Cl₂Cs₂I₄Ta (C2/m, monoclinic)
functional: hybrid DFT (HSE06)
magnitude of the largest Ta magnetic moment within atomic spheres: 0.53 Bohr magnetons

Ca₂MnO₆Rh (P2₁/m, monoclinic)
functional: hybrid DFT (HSE06)
theoretical VBM–CBM gap: 1.05 eV